Calculated properties

P2Ta (C2/m, monoclinic) by r²SCAN -> Fermi-level density of states g(E_F) in the presence of SOC 0.05 per eV per atom, cohesive energy with SOC 5.51 eV per atom
As4Sr3Ta (Pnma, orthorhombic) by r2SCAN+rVV10 -> Fermi-level density of states g(E_F) in the presence of SOC 0.10 per eV per atom
Rb2STeTl (P2_1/m, monoclinic) by r2SCAN+rVV10 -> Fermi-level density of states g(E_F) in the presence of SOC 0.12 per eV per atom
Ca3PtSi3 (C2/m) by r²SCAN -> Fermi-level density of states g(E_F) in the presence of SOC 0.28 per eV per atom, cohesive energy with SOC 4.40 eV per atom
AuGe4Pt2 (C2/m, monoclinic) by r²SCAN -> Fermi-level density of states g(E_F) in the presence of SOC 0.28 per eV per atom
B4HfIr3 (P6_3/m, hexagonal) by r²SCAN -> Fermi-level density of states g(E_F) in the presence of SOC 0.29 per eV per atom, cohesive energy with SOC 6.79 eV per atom
Ga8In6Sn (R-3, rhombohedral) by r²SCAN -> Fermi-level density of states g(E_F) in the presence of SOC 0.40 per eV per atom
Sr3Ni2CmO8 (Amm2, orthorhombic) by r2SCAN+U -> Fermi-level density of states g(E_F) in the presence of SOC 0.23 per eV per atom